Computed values

α-cristobalite SiO₂ (101) with silanol number αOH = 4.9 nm⁻² (single silanols), N atom (in C8H26N4Zr; bonded to H, 2 C and Zr) of reacted Zr(NMe2)4 (turned into C8H26N4Zr (with H2 from the slab, on O)), at a coverage of 0.61/nm² by PBEsol ΔSCF on r2SCAN+rVV10 geometries (remark: not checked against measurements; other products may be lower) => ΔBE(N 1s) relative to N bound to 2 C and Zr in Zr(NMe2)4(g) 2.69 eV
clean Si(100)-p(2×2) with buckled dimers, N atom (bonded to 2 H and C, and to Si of the surface) of intact adsorbed aniline, at a coverage of 0.85/nm² by HSE06 ΔSCF on r2SCAN+rVV10 geometries (remark: not checked against measurements) => N 1s binding energy shift relative to N bonded to 2 H and C in gas-phase aniline 1.32 eV
bare (110) face of RuAl, N atom (in N2; bonded to N, and to Ru of the surface) of reacted N2O (split into N2 (on Ru) and O (on Al and Ru)), at a coverage of 1.00/nm² by PBEsol ΔSCF on r2SCAN+rVV10 geometries (remark: not checked against measurements; other products may be lower) => ΔEB(N 1s) vs. N bonded to N in N₂O(g), Φ of the adsorbate-free surface added -3.35 eV
hydroxylated MgO(111), with 13.1 bridging OH per nm², N atom (in C6H18HfN3; bonded to 2 C and Hf; accepting an H bond from O; one of 3 alike) of the adsorbed product of the step O-H* + Hf(NMe2)4 → O-Hf(NMe2)3* + HNMe2, coverage 1.09 per nm² by HSE06 ΔSCF on r2SCAN+rVV10 geometries (remark: not checked against measurements; the product may have lower forms) => ΔEB(N 1s) vs. N bonded to 2 C and 1 Hf in Hf(NMe2)4(g) -2.70 eV
hydroxylated hexagonal La2O3(0001), with 10.0 OH per nm², N atom (in C9H17N2Zr; bonded to 2 C and Zr; accepting an H bond from O; one of 2 alike) of the adsorbed product of the step O-H* + ZrCp(NMe2)3 → O-Zr(C5H5)(NMe2)2* + HNMe2, coverage 0.83 per nm² by r2SCAN ΔSCF on r2SCAN+rVV10 geometries (remark: not checked against measurements; one of several forms of this termination; the surface is metastable, as it has a lower form; the product may have lower forms; a little less sure, as it converged slowly) => nitrogen 1s binding energy minus that of nitrogen bonded to 2 carbon atoms and one zirconium atom in gaseous ZrCp(NMe2)3 -1.84 eV, final-state (screening) part of the N 1s shift (relative to N bonded to 2 C and Zr in gaseous ZrCp(NMe2)3) -0.81 eV
Si₄O₅N₂-covered Si(001), N atom (bonded to 3 Si at 1.71 to 1.75 Å; 2.2 Å from the defect's centre; 0.3 Å into the amorphous Si4O5N2 from the interface) at interstitial H (charge -1; 1.9 Å into the Si from the interface) in a stack by HSE06 ΔSCF (remark: atoms' shifts narrowly missed their lab check; one small model of the interface) => N 1s CLS vs. mean BE inside defect-free a-Si₄O₅N₂ -1.85 eV
uncovered (111) face of copper, N atom (bonded to H, N and C, and to Cu of the surface) of intact adsorbed MeNHNH2, at a coverage of 1.14/nm² by RPBE ΔSCF on r2SCAN+rVV10 geometries (remark: not checked against measurements) => core-level N 1s binding-energy shift (relative to N bonded to H, N and C in gaseous MeNHNH2, after adding the adsorbate-free surface's work function) -0.15 eV
clean (010) face of orthorhombic NiSi (Pnma, shortest axis b), N atom (in C6H18N3Si; bonded to 2 C and Si; N-C 1.45 Å, N-Si 1.72 Å) of reacted SiH(NMe2)3 (split into C6H18N3Si (on Si) and H (on Ni)), at a coverage of 0.89/nm² by RPBE ΔSCF on r2SCAN+rVV10 geometries (remark: not checked against measurements; the thin slab distorts; the surface is metastable, as it has a lower form; other products may be lower; the hole is probably overscreened in this small cell) => N 1s binding energy shift with respect to N bound to 2 C and one Si in gaseous tris(dimethylamino)silane after addition of the adsorbate-free substrate's work function 0.06 eV
bare C54-phase TiSi₂(001), N atom (bonded to 3 F, and to Ti of the surface) of intact adsorbed NF3, at a coverage of 0.64/nm² by RPBE ΔSCF on r2SCAN+rVV10 geometries (remark: not checked against measurements; the thin slab distorts; the surface is metastable, as it has a lower form; at best metastable, as a reacted form is lower) => N 1s binding energy shift relative to N bonded to 3 F in gas-phase NF₃, with the work function of the adsorbate-free surface added -5.39 eV
Al₀.₂₅Ga₀.₇₅N/Si₃N₄ heterostructure formed on the polar surfaces of Al₀.₂₅Ga₀.₇₅N, N atom (bonded to 2 Si at 1.73 Å and 1 Ga at 1.91 Å; 3.7 Å from the defect's centre; 1.2 Å into the amorphous Si3N4 from the interface at the metal face (0001) of Al0.25Ga0.75N) at interstitial H (charge -1; 0.9 Å into the amorphous Si3N4 from the interface at the metal face (0001) of Al0.25Ga0.75N) in a stack by HSE06 ΔSCF (remark: atoms' shifts narrowly missed their lab check; one small model of the interface; a bond of the stack has broken) => ΔEB(N 1s) relative to the same atom in the defect-free system -0.19 eV
Si3N4 on the polar faces of GaN, N atom (bonded to 3 Si at 1.66 to 1.78 Å; 2.6 Å from the defect's centre; 4.5 Å into the amorphous Si3N4 from the interface at the Ga face (0001) of GaN) at an N vacancy (charge +1; 5.5 Å into the amorphous Si3N4 from the interface at the Ga face (0001) of GaN) in a stack by PBEsol ΔSCF on HSE06 geometries (remark: atoms' shifts narrowly missed their lab check; one small model of the interface) => ΔEB(N 1s) relative to the same atom in the defect-free system 0.02 eV, initial-state component of the N 1s CLS vs. the same atom in the defect-free cell 0.17 eV, screening part of the defect-induced N 1s core-level shift (same atom, with vs. without the defect) -0.15 eV
F-terminated α-Al₂O₃(0001) with a bridging F coverage of 15.3 nm⁻², N atom (in NH; bonded to H, and to F and 2 Al of the surface) of reacted NH (turned into FHN (with F from the slab, on Al)), at a coverage of 0.73/nm² by PBEsol ΔSCF on r2SCAN+rVV10 geometries (remark: not checked against measurements; other products may be lower) => N 1s core-level shift with respect to N bound to 3 H atoms in gaseous NH₃ 1.30 eV